{"formula": "Th3LaC8", "sg": "C2", "xc": "r2SCAN+rVV10, from the Fermi surface", "average plasma frequency [eV]": 4.73}
{"formula": "LuPb2", "sg": "I4/mmm", "xc": "r2SCAN+rVV10, from the Fermi surface", "average plasma frequency [eV]": 6.90}
{"formula": "Th3Cd2C", "sg": "P4132", "xc": "PBEsol, from the Fermi surface", "average plasma frequency [eV]": 1.60}
{"formula": "Zn12Y", "sg": "I4/mmm", "xc": "PBE, from the Fermi surface", "average plasma frequency [eV]": 5.62}
{"formula": "Tl2Ca2N", "sg": "P-3m1", "xc": "r2SCAN+rVV10, from the Fermi surface", "average plasma frequency [eV]": 3.30}
{"formula": "Al5Mn2Th", "sg": "Immm", "xc": "r2SCAN, from the Fermi surface", "average plasma frequency [eV]": 3.92}
{"formula": "NaMnCdGe2", "sg": "P21/m", "xc": "r2SCAN, from the Fermi surface", "average plasma frequency [eV]": 2.78}
{"formula": "AlNi2V2", "sg": "I4/mmm", "xc": "PBE, from the Fermi surface", "average plasma frequency [eV]": 3.49}
{"formula": "Rh3InPb2", "sg": "P6/mmm", "xc": "r2SCAN+rVV10, from the Fermi surface", "average plasma frequency [eV]": 4.23}
{"formula": "Rh3Ge4", "sg": "I4_1/a", "xc": "a sum over the Fermi surface (r2SCAN on LDA's structure, without spin-orbit coupling)", "average plasma frequency [eV]": 2.69, "smallest unscreened plasma frequency for any polarisation direction [eV]": 2.27, "largest principal value of the plasma frequency tensor [eV]": 2.87, "rms electron velocity at the Fermi level [10⁵ m/s]": 3.00, "product of bulk resistivity and electron mean free path [10⁻¹⁶ Ω m²]": 22.6, "ρ × λ (best axis) [10⁻¹⁶ Ω m²]": 20.5}
{"formula": "NiAs-type zirconium monotelluride", "sg": "P6_3/mmc", "xc": "PBE, from the Fermi surface", "average plasma frequency [eV]": 2.66}
{"formula": "AuCs2Cl4", "sg": "P-1", "xc": "r2SCAN, from the Fermi surface", "average plasma frequency [eV]": 2.39}